ωB97M(2)//PBE0-D3(BJ) run on gas-phase reaction ReO3Me + NH3 → ReO3(NH2) + CH4 (remark: not checked against measurements; the barrier from the reactants' complex may be much higher) finished: ΔH‡ (298 K), one step, relative to separated reactants = 165.1 kJ mol⁻¹